[HSE06] La3As2S [P-3m1], (10-10) face, 11.1 Å film: work function φ = 3.40 eV
[PBEsol] Fe6ZrGe6 [P6/mmm], (10-11) face, 3.8 Å film (remark: not the ground state): work function φ = 4.62 eV
[LDA] Zr4AlC2Sb [P-6m2], (11-20) surface, 5.0 Å film: work function φ = 3.95 eV
[r²SCAN] Pd2Ta [Immm], (0 1 0) face, 9.6 Å film: work function φ = 4.48 eV
[PBEsol] MnP-type RhSb, (0 0 1) face, 6.3 Å film: work function φ = 4.46 eV
[HISS] HfZrAs2S2 [Imm2], (100) surface, 5.3 Å film: work function φ = 3.49 eV
[HSE06] CoCr2Te4 [C2/m], (001) surface, 11.6 Å film: work function φ = 5.03 eV
[PBEsol] TiRuSi [Pnma], (010) surface, 3.9 Å film: work function φ = 4.40 eV
[WC] BiCa2As [P4/mmm], (1 1 0) face, 12.5 Å film: work function φ = 3.56 eV
[HISS] Nb4HfN5 [I4/m], (1 0 0) face, 14.1 Å film: work function φ = 3.09 eV
[PBEsol] CrW [P4/nmm], (0 0 1) face, 6.0 Å film: work function φ = 4.45 eV
[HSEsol] Pd5Te [C2/m], (010) surface, 11.9 Å film: work function φ = 4.64 eV
[HSE12s] SnPb2S3 [Immm], (0 0 1) face, 6.2 Å film: work function φ = 3.79 eV
[r2SCAN+SOC] Mg5In [Amm2], (100) surface, 4.8 Å film: work function φ = 3.76 eV
[r2SCAN+SOC] Pt2YbB [P6222], (11-20) face, 3.6 Å film: work function φ = 3.75 eV
[r²SCAN] CoCuSn2 [P-3m1], (10-10) surface, 13.8 Å film: work function φ = 4.37 eV